[revTPSS] CrHfCN [Cm, monoclinic] (remark: doubtful: it includes the strain energy of another functional's geometry): formation energy per atom = -0.86 eV per atom
[SCAN] CuBiTe2 [R3m, rhombohedral] (remark: doubtful: it includes the strain energy of another functional's geometry): formation energy per atom = 0.06 eV per atom [lab value: CuBiTe2 (phase not stated): formation enthalpy = -61.3 kJ/mol, or -0.159 eV/atom (298 K, EMF)]
[PET-OMAD-S (machine-learned potential)] Y3Al2BN6 [P3m1, trigonal]: formation energy per atom = -1.03 eV per atom
[PBE] La4N2O3 [Pnnm]: formation energy per atom = -2.43 eV per atom
[RPBE] MgZnTe2 [R3m] (remark: doubtful: it includes the strain energy of another functional's geometry): formation energy per atom = -0.68 eV per atom
[PBEsol] ordered PbS0.2Te0.8 [I4/mmm, tetragonal] (remark: doubtful: it includes the strain energy of another functional's geometry): formation energy per atom = -0.36 eV per atom
[SevenNet-0 (machine-learned potential)] SnTe [R-3m, rhombohedral] (remark: doubtful: it includes the strain energy of another functional's geometry): formation energy per atom = -0.26 eV per atom [lab value: SnTe (Fm-3m): formation enthalpy = -61.3 kJ/mol (298 K)]
[PET-OMAD-S (machine-learned potential)] NbTi4N5 [R-3m, rhombohedral]: formation energy per atom = -1.81 eV per atom
[r2SCAN] SrSnSe3 [P63mc]: formation energy per atom = -0.96 eV per atom
[PBE] ordered Sn0.75Si0.25S2 [Pmmm, orthorhombic]: formation energy per atom = -0.17 eV per atom
[SevenNet-0 (machine-learned potential)] YGa3 [P63/mmc]: formation energy per atom = -0.55 eV per atom
[PBEsol+D3] RbAu4In6 [P-6m2, hexagonal] (remark: doubtful: it includes the strain energy of another functional's geometry): formation energy per atom = -0.27 eV per atom
[LDA] bulk Janus 3R-MoSSe (remark: doubtful: it includes the strain energy of another functional's geometry): formation energy per atom = -0.90 eV per atom
[PET-OMat-S (machine-learned potential)] YPd3B [Pm-3m]: formation energy per atom = -0.62 eV per atom
[PET-MAD-S 1.6 (machine-learned potential)] AlGaNP [Pc]: formation energy per atom = -0.56 eV per atom
[PBEsol] Pb2Zn5S6Se [R3m, rhombohedral] (remark: doubtful: it includes the strain energy of another functional's geometry): formation energy per atom = -0.60 eV per atom
[PBEsol] Co3Pd [C2/m, monoclinic]: formation energy per atom = 0.07 eV per atom
[PBE] CdAg4Sb2 [R-3m, rhombohedral]: formation energy per atom = 0.07 eV per atom
[PBE] YSc3InN5 [Cm, monoclinic] (remark: doubtful: it includes the strain energy of another functional's geometry): formation energy per atom = -1.37 eV per atom
[PET-OMat-S (machine-learned potential)] Ta4FeS8 [F-43m, cubic]: formation energy per atom = -0.90 eV per atom
[r2SCAN] ceria (CeO2) [Fm-3m, cubic]: formation energy per atom = -3.72 eV per atom [lab value: formation enthalpy = -1089 kJ/mol (fluorite, 298 K)]
[revPBE] 4H-SiC, P63mc configuration 1 prior to optimization (remark: doubtful: it includes the strain energy of another functional's geometry): formation energy per atom = -0.27 eV per atom [lab value: formation enthalpy = -66.6 kJ/mol (4H)]
[PET-MAD-S 1.6 (machine-learned potential)] Na2CaZnF6 [P4/mmm]: formation energy per atom = -3.09 eV per atom
[PBE] Co7Si4 [P-6m2, hexagonal], ferromagnetic order: formation energy per atom = -0.36 eV per atom